Calculated properties

wurtzite AlN [P6$_3$mc], zinc atom occupying an aluminum lattice site | r2SCAN with HSE06 band edges (remark: further charges may be stable) | unpaired-spin count for q = 0: 1 | unpaired-spin count for q = -1: 0.00
TmZnSn$_2$ (100) [P4/nmm], terminated by TmZnSn$_2$ over TmZnSn$_2$ | r2SCAN | displacement of surface thulium atoms away from the middle of the slab: -0.07 Å | displacement of surface zinc atoms away from the middle of the slab: -0.32 Å